DFT results

When Ni3In2 (P63/mmc) is calculated with DFT (PBEsol), the lowest optical phonon at the zone centre (negative if imaginary) is 51.51 cm⁻¹.
When Sr2P2O7 (C2/m) is calculated with SevenNet-0+D3(BJ) (machine-learned potential), the lowest optical phonon at the zone centre (negative if imaginary) is 37.31 cm⁻¹.
When La2CrAl3 (P63/mmc) is calculated with DFT (PBEsol), the lowest optical phonon at the zone centre (negative if imaginary) is 71.88 cm⁻¹.
When TiW2NbO8 (Cmmm) is calculated with SevenNet-0 (machine-learned potential) (remark: doubtful: it relaxed to a cell whose proportions differ from the given one's by over 8%), the lowest optical phonon at the zone centre (negative if imaginary) is -106.7 cm⁻¹.
We ran DFT (PBEsol) on VRh3Ga2 (P4/mmm) and found that its lowest optical phonon at the zone centre (negative if imaginary) is 92.29 cm⁻¹.
When Fr2TaCl6 (Fm-3m) is calculated with DFT (PBEsol), the lowest optical phonon at the zone centre (negative if imaginary) is 37.96 cm⁻¹.
When ZrAg5 (C2/m) is calculated with MACE-MPA-0 (machine-learned potential), the lowest optical phonon at the zone centre (negative if imaginary) is 61.20 cm⁻¹.
We ran DFT (PBEsol) on Hf2PdP2 (P63/mmc) and found that its lowest optical phonon at the zone centre (negative if imaginary) is 69.52 cm⁻¹.